crystal & symmetry & case & theory & remark & result & lab value \\
\hline
BiTlS$_{2}$ & R$\bar{3}$m, rhombohedral & (0001) plane strained biaxially by +1.5% & PBE & - & lattice constant a 4.219 Å; cell length c 22.00 Å; density 7.014 g/cm³; mean nearest-neighbour distance 2.970 Å; d$_{min}$(Tl–first shell) 3.234 Å; maximum distance from Tl to its first-shell neighbors 3.234 Å & unstrained BiTlS2 (R-3m): a = 4.1, c = 21.9 Å (x-ray diffraction) \\
Fe3Co10Pt & P3m1 & - & EAM (force field) & - & elastic constant C$_{44}$ 56.13 GPa & - \\
MoNb & Pm$\bar{3}$m, cubic & - & PBEsol & - & speed of sound (longitudinal, polycrystalline) 6.032 km s⁻¹; transverse acoustic velocity v$_{T}$ in polycrystalline form 3.024 km s⁻¹; Debye temperature from elastic wave velocities 398.3 K & Nb0.5Mo0.5 (alloy, bcc, Im-3m): Debye temperature 380 K (calorimetric) \\
MnS & Cmc21 & +1.5% uniaxial strain along [100] & PET-OMat-S+D3(BJ) (machine-learned potential) & doubtful & energy difference ΔE with respect to the unstrained lattice 0.685 meV atom⁻¹; uniaxial stress (+ tensile, − compressive) 0.627 GPa & - \\
HfSi$_{3}$C$_{4}$ & P3m1, trigonal & - & r2SCAN+rVV10 & doubtful & electron effective mass 0.81 m_e & - \\
In$_{2}$AgNaS$_{4}$ & C2/m, monoclinic & pressurized to 3 GPa & PET-MAD-S 1.6+D3(BJ) (machine-learned potential) & - & cell volume per atom 19.4 A^3/atom & - \\
ThCr2Si2-type Pd$_{2}$BaAs$_{2}$ & - & - & PBE & - & density 7.589 g/cm³; mean nearest-neighbour distance 2.774 Å; lattice constant a 4.535 Å; cell length c 10.64 Å; avg. NN distance at the Pd site (4 neighbors) 2.594 Å & a = 4.486, c = 10.315 Å (high-temperature form, ThCr2Si2 type) \\
WSnS$_{4}$ & P3m1, trigonal & - & rev-vdW-DF2 & - & density 5.806 g/cm³; mean nearest-neighbour distance 2.501 Å; lattice constant a 3.472 Å; cell length c 11.80 Å; avg. NN distance at the W site (6 neighbors) 2.464 Å & - \\
Sn$_{2}$OS & P$\bar{4}$m2, tetragonal & - & LDA & - & cell volume per atom 20.7 A^3/atom & - \\
VNbO$_{4}$ & Cmmm, orthorhombic & - & PET-OMat-S (machine-learned potential) & - & cell volume per atom 11.6 A^3/atom & - \\
Sn$_{3}$HfO$_{8}$ & C2/m, monoclinic & biaxially strained by +2.4% in the (001) plane, cell otherwise fixed & r2SCAN+rVV10 & - & computed min. direct gap 2.108 eV & - \\
ordered CuCl$_{0.6}$Br$_{0.4}$ & Immm, orthorhombic & - & GFN1-xTB (tight binding) & - & Debye temperature from elastic wave velocities 267.3 K & - \\
V$_{2}$LiNaO$_{6}$ & C2/c, monoclinic & (001) plane strained biaxially by -2% & PBE & - & computed min. direct gap 3.163 eV & - \\
Mn$_{2}$Cd$_{3}$Mg$_{3}$O$_{8}$ & Pmm2, orthorhombic & - & r2SCAN & not the ground state & net magnetic moment μ 0.62 μB per atom & - \\
WCoP & Pnma, orthorhombic & sheared by +1.2% between the [010] and [001] axes & r2SCAN & - & mean nearest-neighbour distance 2.231 Å; d$_{min}$(Co–first shell) 2.167 Å; maximum distance from Co to its first-shell neighbors 2.332 Å & - \\
3C-Ag & - & - & LDA & - & elastic constant C$_{44}$ 57.58 GPa & C44 46.1 GPa (A1, single crystal, 298 K, adiabatic) \\
Zn4GeSiO8 & I-4 & - & PBE & doubtful & harmonic average of the effective mass of holes over crystal directions 2.792 m_e & - \\
Ir2Ni6TiSi3 & Pm & - & r2SCAN & - & avg. NN distance at the Ti site (10 neighbors) 2.530 Å & - \\
Zr$_{2}$CN & P4/mmm, tetragonal & sheared by +2.4% between the [110] and [001] axes & r2SCAN & - & mean nearest-neighbour distance 2.294 Å; d$_{min}$(N–first shell) 2.289 Å; maximum distance from N to its first-shell neighbors 2.377 Å & - \\
SnHfSr$_{2}$O$_{6}$ & P4/mmm, tetragonal & - & r2SCAN+rVV10 & - & computed min. direct gap 3.846 eV & - \\
TaWS4 & P-6m2 & - & PBE & doubtful: it includes the strain energy of another functional's geometry & formation energy from the elements -1.00 eV per atom & - \\
ordered CdSe$_{0.4}$Te$_{0.6}$ & I$\bar{4}$m2, tetragonal & - & mBJ & - & harmonic average of the effective mass of holes over crystal directions 0.342 m_e & - \\
Si$_{3}$GeSn$_{2}$ & Imm2, orthorhombic & - & PBE+D3(BJ) & - & formation energy from the elements 0.14 eV per atom & - \\
SnO2 & P3121 & - & r2SCAN & - & computed band-gap energy 2.35 eV & SnO2 (rutile, P42/mnm): band gap 3.62 eV (298 K) \\
Hf$_{2}$YKO$_{6}$ & P4/mmm, tetragonal & - & PBE & doubtful & harmonic average of the effective mass of holes over crystal directions 1.259 m_e & - \\
L12 Co$_{3}$Ta & - & - & PBEsol & - & density of states within about 0.2 eV of the Fermi energy 0.969 states/eV per atom; ⟨v$_{F}$⟩ 2.585 10⁵ m/s & - \\
MoW$_{2}$Nb & Pmmm, orthorhombic & (001) plane strained biaxially by -1.5% & PBE & doubtful & energy difference ΔE with respect to the unstrained lattice 10.47 meV atom⁻¹ & - \\
L12 AuFe$_{3}$ & - & - & r2SCAN & - & cell volume per atom 13.7 A^3/atom & - \\
ZnCd$_{2}$MnO$_{4}$ & P3m1, trigonal & - & PBE & doubtful: it includes the strain energy of another functional's geometry & formation energy from the elements -1.15 eV per atom & - \\
ZnCd$_{2}$MgO$_{4}$ & Pm, monoclinic & - & PBE & - & electron effective mass 0.14 m_e & - \\
ZrSiC$_{2}$ & P6$_{3}$mc, hexagonal & (0001) plane strained biaxially by +1.2% & PBEsol & - & cell volume per atom 13.3 A^3/atom & - \\
NiAs-type SnPt & - & -1% axial strain in the [11$\bar{2}$0] direction & WC & - & total DOS at the Fermi energy 0.390 states/eV per atom; ⟨v$_{F}$⟩ 9.447 10⁵ m/s & - \\